Computed values

PBEsol run on Cd3S2Se (space group R3m) (remark: doubtful) finished: static dielectric constant = 10.3
MACE-MPA-0 (machine-learned potential) run on K2TeO3 (space group P321) finished: bulk modulus = 23 GPa
AM05 run on LaYCo (space group Immm), at 8 GPa finished: volume = 21.5 Å³ per atom
AM05 run on La3YAl8 (space group P3m1) (remark: doubtful: it includes the strain energy of another functional's geometry) finished: formation energy = -0.48 eV per atom
r2SCAN run on NaHSeO4 (space group I-4) finished: electron effective mass = 0.53 electron masses
r2SCAN run on NaLi5H4At2 (space group C222) finished: hole mass (harmonic mean over directions) = 0.800 m_e, highest zone-centre vibration of the computed cell = 878.8 cm⁻¹, energy of mixing from Na3H2At and Li3H2At in the I4/mmm structure = 4.788 meV/atom
r2SCAN run on Mg3Ir2RhAl3 (space group P-62m) finished: volume = 15.4 Å³ per atom
r²SCAN+SOC run on Ba3SrZn2P2Sb2 (space group Pm) finished: hole mass (harmonic mean over directions) = 0.226 m_e